Calculated properties

ωB97M-V//ωB97X-D3(BJ) predicts that the gas-phase dissociative ionization e⁻ + LaCl3(thf) → LaCl3 + THF⁺ + 2 e⁻ (thf: tetrahydrofuran) (remark: not checked against measurements) has a minimum energy thermochemically required for the reaction at 0 K of 10.60 eV.

B2GP-PLYP-D3(BJ)//ωB97X-D3(BJ) gives the gas-phase dissociative ionization e⁻ + AsH(OiPr)2 → AsH(OiPr) + OiPr⁺ (rearranged) + 2 e⁻ (remark: not checked against measurements) a minimum energy thermochemically required for the reaction at 0 K of 8.79 eV.

B2GP-PLYP-D3(BJ)//ωB97X-D3(BJ) predicts that the gas-phase dissociative ionization e⁻ + Hf(NiPr2)(OMe)3 → Hf(NiPr2)(OMe)2⁺ (rearranged) + OCH3 + 2 e⁻ (remark: not checked against measurements) has a minimum energy thermochemically required for the reaction at 0 K of 10.43 eV.

r2SCAN-D4//ωB97X-D3(BJ) gives the gas-phase ion-pair formation e⁻ + TeH(NEt2) → TeH⁻ + NEt2⁺ (rearranged) + e⁻ (remark: not checked against measurements) a minimum energy thermochemically required for the reaction at 0 K of 4.67 eV.

CCSD(T)//ωB97X-D3(BJ) predicts that the gas-phase dissociative ionization e⁻ + LaH(OEt)2 → La(OEt)2 + H⁺ + 2 e⁻ (remark: not checked against measurements) has a minimum energy thermochemically required for the reaction at 0 K of 16.36 eV.

PBE0-D3(BJ)//ωB97X-D3(BJ) gives the gas-phase dissociative ionization e⁻ + MgCl(NMe2) → MgCl + NMe2⁺ (rearranged) + 2 e⁻ (remark: not checked against measurements) a minimum energy thermochemically required for the reaction at 0 K of 8.51 eV.

PBE0-D3(BJ)//ωB97X-D3(BJ) gives the gas-phase dissociative ionization e⁻ + Nb(O)Et3 → NbEt3 + O⁺ + 2 e⁻ (remark: not checked against measurements) a minimum energy thermochemically required for the reaction at 0 K of 21.45 eV.

r2SCAN-D4//ωB97X-D3(BJ) gives the gas-phase dissociative ionization e⁻ + SbMe2(NHtBu) → SbMe2⁺ + NHtBu + 2 e⁻ (remark: not checked against measurements) a minimum energy thermochemically required for the reaction at 0 K of 9.93 eV.

B2GP-PLYP-D3(BJ)//ωB97X-D3(BJ) predicts that the gas-phase ion-pair formation e⁻ + BMe2(NiPr2) → BMe(NiPr2)⁺ + CH3⁻ + e⁻ (remark: not checked against measurements) has a minimum energy thermochemically required for the reaction at 0 K of 9.32 eV.

CCSD(T)//ωB97X-D3(BJ) predicts that the gas-phase dissociative ionization e⁻ + YCl2(NEtMe) → YCl2 + NEtMe⁺ (rearranged) + 2 e⁻ (remark: not checked against measurements) has a minimum energy thermochemically required for the reaction at 0 K of 9.10 eV.

r2SCAN-D4//ωB97X-D3(BJ) gives the gas-phase dissociative ionization e⁻ + MnCp(CO)2(PH3) → MnCp(CO)2 + PH3⁺ + 2 e⁻ (remark: not checked against measurements; the double hybrid and the other functionals disagree; a ground state's spin is unsure) a minimum energy thermochemically required for the reaction at 0 K of 11.41 eV.

r2SCAN-D4//ωB97X-D3(BJ) predicts that the gas-phase dissociative ionization e⁻ + W(CO)4(NCMe) → W(CO)3(NCMe) + CO⁺ + 2 e⁻ (NCMe: acetonitrile) (remark: not checked against measurements) has a minimum energy thermochemically required for the reaction at 0 K of 15.86 eV.